Calculated properties

Mo (Im-3m), N_i–P_Mo defect pair, 108-site supercell; PBEsol on rescaled r2SCAN geometries (remark: not checked against measurements; the interaction reaches far, so further shells and periodic images may matter; only an order of magnitude, with no vibrational entropy); log₁₀ Keq for the pairing reaction X + Y ⇌ XY at 100 °C (dilute limit, concentrations normalized per host atom) 9.4; log₁₀ Keq for the pairing reaction X + Y ⇌ XY at 400 °C (dilute limit, concentrations normalized per host atom) 5.3
NiSi (Pnma), C-H pair (C off-centre on a vacant Ni site and interstitial H), MnP type structure, 96-site supercell; RPBE on rescaled r2SCAN geometries (remark: not checked against measurements; may include binding to the vacancy beside C; the interaction reaches far, so further shells and periodic images may matter; only an order of magnitude, with no vibrational entropy); log₁₀ Keq for the pairing reaction X + Y ⇌ XY at 100 °C (dilute limit, concentrations normalized per host atom) 13.6; log₁₀ Keq for the pairing reaction X + Y ⇌ XY at 400 °C (dilute limit, concentrations normalized per host atom) 7.7
Cu (Fm-3m), pair of substitutional nickel (replacing copper) and interstitial hydrogen atoms, 108-site supercell; RPBE on rescaled r2SCAN geometries (remark: not checked against measurements; only an order of magnitude, with no vibrational entropy); log₁₀ Keq for the pairing reaction X + Y ⇌ XY at 100 °C (dilute limit, concentrations normalized per host atom) 3.3; log₁₀ Keq for the pairing reaction X + Y ⇌ XY at 400 °C (dilute limit, concentrations normalized per host atom) 2.3
Al (Fm-3m), defect pair of copper and off-center sulfur, each replacing one aluminum atom,, 108-site supercell; PBEsol on rescaled r2SCAN geometries (remark: not checked against measurements; may include binding to the vacancy beside S; may not be converged with the k-mesh; only an order of magnitude, with no vibrational entropy); log₁₀ Keq for the pairing reaction X + Y ⇌ XY at 100 °C (dilute limit, concentrations normalized per host atom) 1.7; log₁₀ Keq for the pairing reaction X + Y ⇌ XY at 400 °C (dilute limit, concentrations normalized per host atom) 1.5